Computed values

Compound & Space group & System & Method & Remark & Result \\
\hline
SrLa$_{2}$AlO & P2/m & B substitutional on O, substitution level 1/6 & r2SCAN+D4 & - & substitution energy E$_{sub}$ 7.3 eV \\
YBr$_{3}$ & R$\bar{3}$ & isolated sheet, 1-layer slab & PET-MAD-S 1.6+D3(BJ) (machine-learned potential) & - & cleavage energy E$_{cl}$ 0.2 J m-2 \\
InAl$_{4}$As$_{2}$Sb$_{3}$ & Cm & (010) surface plane, slab thickness = 6.4 Å & rMS-RPBEl & - & electron affinity χ 4.7 eV \\
Pd$_{2}$PtSn$_{4}$ & C2/m & - & DFT (PBEsol) & - & atomic volume 21 Å³ per atom \\
Ga$_{2}$AlBN$_{4}$ & P$\bar{4}$2m & Si substitutional on B, substitution level 1/4 & HSE06 hybrid DFT & - & computed largest gap near E$_{F}$ 4.082 eV; computed HOMO-LUMO gap 0.000 eV \\
AgAt & F$\bar{4}$3m & - & HSE06 hybrid DFT & - & atomic volume 39 Å³ per atom \\
MgCd$_{2}$SeTe$_{2}$ & P3m1 & neutral interstitial H atom, supercell of 36 atoms & PBEsol+D3 & doubtful: the moment doesn't fit the electron count, so bands are partly filled on this k-mesh & total spin moment m$_{s}$ of the cell 0.778 μB; maximum atom-resolved spin moment 0.101 μB \\
double perovskite LiLa$_{2}$SbO$_{6}$ & - & (010) surface plane, slab thickness = 5.7 Å & HSEsol+SOC & - & computed band gap 3.9 eV \\